DFT results

When Sr2Sc4S5O3 (Amm2) is calculated with r2SCAN, the formation energy is -2.67 eV per atom.
When Ga8S8Te3Se (Pmm2) is calculated with PBEsol, the formation energy is -0.59 eV per atom.
When KHgSe (C2/m) is calculated with PBEsol, the formation energy is -0.69 eV per atom.
We ran PET-MAD-S 1.6 (machine-learned potential) on B5P2AsSb2 (C2) and found that its formation energy is -0.03 eV per atom.
We ran HSE06 on AgZnHgGaS2Se2 (Cm) and found that its formation energy is -0.53 eV per atom.
We ran PBEsol on MgZr (P4/nmm) and found that its formation energy is -0.02 eV per atom.
We ran r2SCAN on Fe5Co3Pt2 (P4/mmm) and found that its formation energy is -0.25 eV per atom.
When ordered Ba0.25Ca0.75Se (Imma) is calculated with PBEsol+D3(BJ) (remark: doubtful: it includes the strain energy of another functional's geometry), the formation energy is -2.00 eV per atom.
We ran r2SCAN on MgHfTiO5 (Cmc21) and found that its formation energy is -3.48 eV per atom.
When Nb2Mn3Ge (P63/mmc) is calculated with MACE-MPA-0 (machine-learned potential), the formation energy is -0.32 eV per atom.
When CaZrIr2 (P4/mmm) is calculated with PBEsol, the formation energy is -0.60 eV per atom.
When CoAgCu (C2/m) is calculated with r2SCAN+rVV10 (remark: doubtful: it includes the strain energy of another functional's geometry), the formation energy is 0.23 eV per atom.
When AgAu3Al4O8 (Imm2) is calculated with r2SCAN, the formation energy is -2.17 eV per atom.
When BaZn2SiGeO7 (P21/m) is calculated with LDA (remark: doubtful: it includes the strain energy of another functional's geometry), the formation energy is -2.45 eV per atom.
We ran r2SCAN on Y3RhAl3Sn2 (P-62m) and found that its formation energy is -0.85 eV per atom.
When Y3InO (P63/mmc) is calculated with LDA (remark: doubtful: it includes the strain energy of another functional's geometry), the formation energy is -1.58 eV per atom.
We ran PET-OMAD-S (machine-learned potential) on Sc12Ir2Te3Se (P-6) and found that its formation energy is -0.90 eV per atom.
We ran rev-vdW-DF2 on Np4O4IBr3 (I4mm) and found that its formation energy is -2.39 eV per atom.
We ran MS1 on KTlCdSnTe4 (I222) (remark: doubtful: it includes the strain energy of another functional's geometry) and found that its formation energy is -0.49 eV per atom.
We ran HSE06 on Ba2AgB2S6 (C2/m) (remark: doubtful: it includes the strain energy of another functional's geometry) and found that its formation energy is -1.10 eV per atom.
We ran r2SCAN on W2AlInO8 (P-3m1) and found that its formation energy is -1.89 eV per atom.
We ran GAM on CoPt3Ni2 (Cmmm) (remark: doubtful: it includes the strain energy of another functional's geometry) and found that its formation energy is -0.07 eV per atom.
When ordered Ga0.5Al0.5Sb (I-42d) is calculated with BLYP (remark: doubtful: it includes the strain energy of another functional's geometry), the formation energy is -0.28 eV per atom.
When SrCaMg8Ge6 (I4/mmm) is calculated with HSE06 (remark: doubtful: it includes the strain energy of another functional's geometry), the formation energy is -0.40 eV per atom.